* monoclinic Al₂GaAs₂P [Cm], uniaxial [100] strain of +1.2%: DFT-PBE longest As–X distance (X = first-shell neighbor) 2.504 angstrom, average strain perpendicular to the loading direction -0.236 %
* cubic Au₂Sc [Fd3̄m]: DFT-r2SCAN volume 19.3 Å^3/atom